DFT results

1. alamosite-type PbGeO₃: HSE06 computed direct gap Eg^dir 3.94 eV
2. CdCrO₃(SO₄) (space group P2₁): r2SCAN mass per unit volume 3.26 g/cc, crystal binding energy relative to isolated atoms 4.30 eV/atom
3. SrTaF₇ (space group P2₁/m): r2SCAN mass per unit volume 5.66 g/cc, energy relative to competing phases -102 meV atom⁻¹, crystal binding energy relative to isolated atoms 5.60 eV/atom
4. GeSb₃AsTe₄ (space group Cm): r2SCAN+D4 computed band gap 0.38 eV